DFT results

crystal; symmetry; case; functional; result
Sc2O2S; P-3m1; uniaxially strained by -3% along [0001]; r2SCAN; "lattice constant a 3.572 Å; unit-cell edge length c 6.080 Å; calculated density 3.806 g/cm^3; mean NN distance 2.219 Å; shortest Sc–X distance (X in the first shell) 2.100 Å; longest Sc–neighbour distance in the first coordination sphere 2.124 Å"
AlAsSiSe; P3m1; uniaxially strained by -1% along [11-20]; HSE06+D3; "lattice constant a 3.703 Å; unit-cell edge length c 8.191 Å; calculated density 3.589 g/cm^3; mean NN distance 2.399 Å; shortest Al–X distance (X in the first shell) 2.415 Å; longest Al–neighbour distance in the first coordination sphere 2.427 Å"
Ti2Pt2GeSi; R3m; uniaxially strained by -1.5% along [0001]; r2SCAN; "lattice constant a 4.195 Å; unit-cell edge length c 20.18 Å; calculated density 9.503 g/cm^3; mean NN distance 2.521 Å; shortest Si–X distance (X in the first shell) 2.498 Å; longest Si–neighbour distance in the first coordination sphere 2.548 Å"
TlBiS2; R3m; -; r2SCAN; "lattice constant a 4.081 Å; unit-cell edge length c 22.96 Å; calculated density 7.182 g/cm^3; mean NN distance 2.900 Å"